Computed values

Task: estimate the r2SCAN meta-GGA result for CsCrO2 [I-4].
Answer: ρ 4.97 g/cm3, E_hull (compound itself excluded from the hull) 140 meV per atom and crystal binding energy relative to isolated atoms 4.35 eV/atom

Q: What does r2SCAN+U+rVV10 give for NbMoCl6 [P1]?
A: The ρ is 3.55 g/cm3 and the E_hull (compound itself excluded from the hull) is 70 meV per atom.

Task: estimate the r2SCAN meta-GGA result for KTaF6 [R-3] (no spin).
Answer: ρ 3.62 g/cm3 and crystal binding energy relative to isolated atoms 5.26 eV/atom

Q: What does rev-vdW-DF2 give for POIBr2 [P-1]?
A: The ρ is 3.53 g/cm3 and the E_hull (compound itself excluded from the hull) is 64 meV per atom.

Task: estimate the r2SCAN meta-GGA result for Na2ZrF6 [Fddd].
Answer: ρ 3.39 g/cm3, E_hull (compound itself excluded from the hull) 33 meV per atom and crystal binding energy relative to isolated atoms 5.07 eV/atom

Q: What does r2SCAN+rVV10 give for W2O3Cl4 [Pnnm]?
A: The ρ is 5.14 g/cm3, the E_hull (compound itself excluded from the hull) is 26 meV per atom, the crystal binding energy relative to isolated atoms is 5.06 eV/atom and the total DOS at the Fermi energy is 0.21 per eV per atom.

Q: What does r2SCAN meta-GGA give for Ta2HfN2 [R-3m]?
A: The ρ is 14.92 g/cm3, the crystal binding energy relative to isolated atoms is 7.66 eV/atom and the total DOS at the Fermi energy is 0.37 per eV per atom.

Q: What does r2SCAN meta-GGA give for Pt5Si2 [Immm]?
A: The ρ is 15.52 g/cm3, the crystal binding energy relative to isolated atoms is 6.07 eV/atom and the total DOS at the Fermi energy is 0.278 per eV per atom.

Task: estimate the r2SCAN meta-GGA result for AgTlF6 [R-3].
Answer: ρ 6.13 g/cm3, E_hull (compound itself excluded from the hull) 47 meV per atom and crystal binding energy relative to isolated atoms 2.82 eV/atom

Q: What does r2SCAN meta-GGA give for SiP2ON4 [Pbam]?
A: The ρ is 3.51 g/cm3, the E_hull (compound itself excluded from the hull) is 89 meV per atom and the crystal binding energy relative to isolated atoms is 5.13 eV/atom.

Q: What does r2SCAN meta-GGA give for Os2WMg [Fm-3m]?
A: The ρ is 16.57 g/cm3, the crystal binding energy relative to isolated atoms is 6.53 eV/atom and the total DOS at the Fermi energy is 0.131 per eV per atom.

Q: What does r2SCAN meta-GGA give for NaV3O14S2 [R32]?
A: The ρ is 3.14 g/cm3, the E_hull (compound itself excluded from the hull) is 42 meV per atom and the crystal binding energy relative to isolated atoms is 5.04 eV/atom.

Q: What does DFT (PBE) give for CoFeLiGe [F-43m]?
A: The ρ is 6.81 g/cm3, the E_hull (compound itself excluded from the hull) is 49 meV per atom, the crystal binding energy relative to isolated atoms is 3.99 eV/atom and the total DOS at the Fermi energy is 0.35 per eV per atom.

Q: What does DFT (PBE) give for Ta4BTe [Cmcm]?
A: The ρ is 13.29 g/cm3, the E_hull (compound itself excluded from the hull) is 36 meV per atom, the crystal binding energy relative to isolated atoms is 7.22 eV/atom and the total DOS at the Fermi energy is 0.43 per eV per atom.

Q: What does r2SCAN meta-GGA give for VSiO3 [R-3]?
A: The ρ is 4.66 g/cm3 and the crystal binding energy relative to isolated atoms is 6.21 eV/atom.

Task: estimate the r2SCAN meta-GGA result for FeK2N2 [I4/mmm].
Answer: ρ 2.49 g/cm3 and crystal binding energy relative to isolated atoms 2.89 eV/atom

Task: estimate the r2SCAN meta-GGA result for CaLaSi4 [I-4m2].
Answer: ρ 3.78 g/cm3, E_hull (compound itself excluded from the hull) -1 meV per atom, crystal binding energy relative to isolated atoms 4.68 eV/atom and total DOS at the Fermi energy 0.31 per eV per atom

Q: What does r2SCAN+U give for VNa2IO7 [P-1]?
A: The ρ is 3.74 g/cm3 and the E_hull (compound itself excluded from the hull) is 32 meV per atom.

Task: estimate the r2SCAN meta-GGA result for AlNi2 [P-3m1].
Answer: ρ 7.12 g/cm3, E_hull (compound itself excluded from the hull) 30 meV per atom, crystal binding energy relative to isolated atoms 4.78 eV/atom and total DOS at the Fermi energy 0.50 per eV per atom

Q: What does r2SCAN+U give for Mg2NiO5B [Pbam]?
A: The ρ is 3.99 g/cm3.

Task: estimate the r2SCAN meta-GGA result for AlYb2Ge2 [P4/mbm].
Answer: ρ 8.21 g/cm3, E_hull (compound itself excluded from the hull) 0 meV per atom, crystal binding energy relative to isolated atoms 3.79 eV/atom and total DOS at the Fermi energy 0.86 per eV per atom

Q: What does r2SCAN+rVV10 give for TcRbF4 [C2/c]?
A: The ρ is 4.34 g/cm3 and the crystal binding energy relative to isolated atoms is 4.36 eV/atom.

Task: estimate the DFT-LDA result for SrPb2PF11 [P1].
Answer: ρ 5.46 g/cm3

Task: estimate the r2SCAN meta-GGA result for potassium tantalate [Pm-3m].
Answer: ρ 7.01 g/cm3, E_hull (compound itself excluded from the hull) -97 meV per atom and crystal binding energy relative to isolated atoms 6.39 eV/atom
Measurements on KTaO3 (Pm-3m) find a density of 7.013 g/cm³ (perovskite type, X-ray cell volume).

Q: What does DFT (PBE) give for Nb3Mg2B4O3 [P-3m1]?
A: The ρ is 5.89 g/cm3, the E_hull (compound itself excluded from the hull) is 157 meV per atom, the crystal binding energy relative to isolated atoms is 6.38 eV/atom and the total DOS at the Fermi energy is 0.27 per eV per atom.

Task: estimate the DFT (PBE) result for cubic RbBH4 [F-43m].
Answer: ρ 1.91 g/cm3, E_hull (compound itself excluded from the hull) -203 meV per atom and crystal binding energy relative to isolated atoms 3.08 eV/atom
In experiments on RbBH4 (cubic, Fm-3m), the density is 1.92 g/cm³.

Q: What does r2SCAN meta-GGA give for GaNi2Lu6 [Immm]?
A: The ρ is 10.20 g/cm3, the E_hull (compound itself excluded from the hull) is -15 meV per atom, the crystal binding energy relative to isolated atoms is 4.63 eV/atom and the total DOS at the Fermi energy is 0.69 per eV per atom.

Task: estimate the r2SCAN+rVV10 result for Bi25O24Cl27 [Pm].
Answer: ρ 6.91 g/cm3, E_hull (compound itself excluded from the hull) 22 meV per atom and crystal binding energy relative to isolated atoms 3.67 eV/atom

Task: estimate the r2SCAN meta-GGA result for RbAgUS3 [Cmcm].
Answer: ρ 5.51 g/cm3 and crystal binding energy relative to isolated atoms 4.41 eV/atom

Q: What does r2SCAN meta-GGA give for protactinium [I4/mmm] (spin-restricted)?
A: The ρ is 15.67 g/cm3, the crystal binding energy relative to isolated atoms is 6.37 eV/atom and the total DOS at the Fermi energy is 2.156 per eV per atom.
As measured, Pa (I4/mmm) has a cohesive energy of 563 kJ/mol (sublimation enthalpy to atoms). As measured, Pa (alpha, body-centred tetragonal, I4/mmm) has a density of 15.37 g/cm³.

Task: estimate the r2SCAN meta-GGA result for RuScB2 [Pnma].
Answer: ρ 6.22 g/cm3, crystal binding energy relative to isolated atoms 6.44 eV/atom and total DOS at the Fermi energy 0.499 per eV per atom

Q: What does r2SCAN+rVV10 give for TlMn2AsTe [P4/mmm]?
A: The ρ is 6.77 g/cm3 and the crystal binding energy relative to isolated atoms is 3.37 eV/atom.